First-principles data

Ba2GaVO6 [Fm-3m] was studied in AK13, where its calculated Eg (direct) equals 1.857 eV.